At the PBEsol ΔSCF on r2SCAN+rVV10 geometries level, an O atom (bonded to H and C, and to Hf of the surface; donating an H bond to F) of intact adsorbed EtOH on F/a-HfO₂ at 6.7 F atoms nm⁻² (adsorbate coverage of 0.84 per nm²) (remark: not checked against measurements; one small patch, and a learned potential made the glass; the surface is metastable, as it has a lower form; a bond of the surface opens) shows a core-level O 1s binding-energy shift (relative to O bonded to H and C in gaseous EtOH) of 0.41 eV.